Calculated properties

Crystal & Space group & Case & Theory & Remark & Log10 of the solubility in I atoms per host atom (100 °C) & Log10 of the solubility in I atoms per host atom (400 °C) & Log10 of the solubility in I atoms per host atom (800 °C) \\
\hline
Rh & Fm-3m & I trapped at a vacancy, vacancies in equilibrium, under 1 bar of I2, if no compound forms & RPBE on rescaled r2SCAN geometries & not checked against measurements & -40.5 & -24.5 & -17.0 \\